DFT results

Q: What does r2SCAN with semicore states give for a Zn atom (bonded to 4 O at 1.91 to 1.99 Å) in a-InGaZnO4 obtained at a quenching rate of 270 K ps⁻¹ (quenched structure 2, no defects) (remark: such values missed their lab check; a learned potential made the glass)?
A: The C_Q(⁶⁷Zn) is 24.6 MHz.

Task: estimate the transition-state theory on r2SCAN+rVV10 result for the reaction [C2H3O2]* + Mo(PhEt)2 → [C2H3O2]Mo(PhEt)* + PhEt (Mo(PhEt)2 = bis(ethylbenzene)molybdenum) at a full inhibitor layer of acetic acid (bound by AcOH + NH2* → C2H3O2* + NH3; 4.3 per nm²) on amorphous Si3N4 with 4.3 NH2 and 4.3 NH per nm² (1.16 nm² cell, gas at 10 Pa) (remark: not checked against measurements; crowded by its periodic images; from a constrained structure, not a true saddle; its edge-sharing tetrahedra may be unusually reactive; one patch of a glass that a learned potential made; the slab has a lower form; the top may be a constrained point on the way into the layer; with estimated vibrations).
Answer: Arrhenius activation energy at 250 °C, relative to the adsorbed state 2.51 eV, log10 of the pre-exponential factor for the reaction from the adsorbed state in s⁻¹ at 250 °C 11.6 and common logarithm of the forward reaction rate coefficient (per second, from the adsorbed state) at 250 °C -12.6

Task: estimate the HSE06 ΔSCF on r2SCAN+rVV10 geometries result for a C atom (bonded to 2 H, C and Ru) of gaseous dicarbonyl(cyclopentadienyl)(ethyl)ruthenium (RuCpEt(CO)2) (isolated gas-phase molecule) (remark: its lab check passed, but lacked some of these elements).
Answer: C 1s binding energy (referenced to the vacuum level, calibrated to one measured line) 289.42 eV and C 1s binding energy shift relative to C bonded to 4 H in gas-phase CH4 -1.42 eV

Q: What does rev-vdW-DF2//r2SCAN+rVV10 give for the reaction benzaldehyde → C7H5O* + H* (by C-H scission) on bare Mo(110) (1.12 nm² cell) (remark: r2SCAN+rVV10 missed its lab check on barriers)?
A: The activation barrier from the adsorbed state is 0.66 eV and the energy of the transition state with respect to the separated reactants is -3.55 eV.